DFT results

bare AlN(11-20), reaction GaH(g) → GaH* (adsorption of a growth species), in-plane supercell area of 1.07 nm² by RPBE//r2SCAN+rVV10 (remark: not checked against measurements) => adsorption energy (negative if bound) -1.90 eV
an isolated pair of neutral S and Pb atoms, lowest electronic state found, relative to the separate atoms by scalar-relativistic ωB97M-V (remark: not checked against measurements; lacks spin-orbit coupling, which matters here) => interatomic potential energy U(r) at r = 1.6 Å 8.711 eV, interatomic potential energy U(r) at r = 1.8 Å 0.138 eV, interatomic potential energy U(r) at r = 2 Å -3.437 eV, interatomic potential energy U(r) at r = 2.2 Å -4.519 eV
β-Si3N4 (space group No. 176), oxygen interstitial (O_i), lowest-energy state along the hop path by DFT (r2SCAN) (remark: not checked against measurements) => relaxation volume ΔV_rel of the 0 charge state 2.6 Å3
the reaction CH3CCH2* → CH2CCH2* + H* on Cu(111) by RPBE//rev-vdW-DF2 (remark: not checked against measurements) => ΔE of reaction with adsorbates at infinite separation 0.62 eV
gaseous ZnBr2, name: zinc dibromide by r2SCAN-D4//ωB97X-D3(BJ) (remark: not checked against measurements) => adiabatic ionization energy 10.38 eV, VEA 0.46 eV, adiabatic electron affinity E_ea 1.32 eV, E(neutral) − E(anion) at the anion's equilibrium geometry 2.50 eV
RhCl(CO) adsorbed on Al/Rh-terminated RhAl(110) by r2SCAN+rVV10//rev-vdW-DF2 (remark: the same calculation in rev-vdW-DF2 missed its lab check) => ΔE_f (vs. Rh(s), CH4(g), H2O(g), HCl(g), H2(g)) 0.22 eV
1 ML H(fcc)/Ru(0001), C atom (in C7H20NSi, which has no bond to the surface; bonded to 3 H and Si; C-Si 1.87 Å) of reacted SiMe3(NEt2) (turned into C7H20NSi (with H from the slab, with no bond to the surface)), θ = 0.99 nm⁻² by PBEsol ΔSCF on r2SCAN+rVV10 geometries (remark: its lab check passed, but had no case like this; other products may be lower; a charge-transfer final state, so the main line may lie higher) => C 1s core-level binding energy relative to E_F (calibrated against one experimental peak) 286.14 eV
layered hexagonal phase of AlN with an ytterbium cation fraction of 33.3%, constrained to stay flat, fully relaxed Al32Yb16N48 supercell, one special quasi-random structure by r2SCAN+rVV10 => average Bader charge of Al 2.50 e, average Bader charge of Yb 1.91 e, average Bader charge of N -2.30 e
CuHf5Sb3 (space group No. 193), r2SCAN-relaxed structure by PBEsol + Boltzmann transport with a constant mean free path (remark: not checked against measurements) => transverse orbital magnetoresistance Δρ/ρ at Bλ = 100 T nm (averaged over three axes) 2.8 %, transverse orbital magnetoresistance Δρ/ρ at Bλ = 1000 T nm (averaged over three axes) 55 %, orbital LMR at B × MFP = 100 T nm (mean of three axes) 1.5 %, orbital LMR at B × MFP = 1000 T nm (mean of three axes) 25 %
Hf/N-terminated HfN(100) with an adlayer of Br atoms, in-plane cell area 1.03 nm² by rev-vdW-DF2 (remark: a forced packing, past saturation; the program warned about an electronic state) => work function for an areal density of 9.7 adsorbates per nm² 5.22 eV, average Bader charge per adsorbate at a coverage of 9.7 nm⁻² -0.53 e
a 3-atom Ir cluster on W(110), lowest flat-lying form by r2SCAN+rVV10 => minimum Ir–Ir distance within the cluster 2.75 Å, d_min to surface W 2.44 Å, Q_Bader of the cluster -2.42 e, cluster net spin magnetic moment from Hirshfeld analysis 0.0 μB, E_adh, frozen free-cluster reference (positive = bound) 18.39 eV
orthorhombic Hf0.5Zr0.5O2 between TiN(111) electrodes with 5.6 more O per nm², O atom (bonded to 2 Hf at 2.14 to 2.29 Å and 3 Ti at 2.17 to 2.47 Å; 1.5 Å outside the electrode's outer plane that the polarization points towards) in a stack by DFT (r2SCAN) (remark: one small model of the interface; the oxide has a head-to-head domain wall) => O Bader charge (ground state) -1.44 e